## C1 Mg1 N2 [#166]
HSE06 hybrid DFT results
theoretical E$_{g}$^dir: 5.87 eV
mass per unit volume: 2.45 g/cm^3
E$_{hull}$ (compound itself excluded from the hull): -267 meV per atom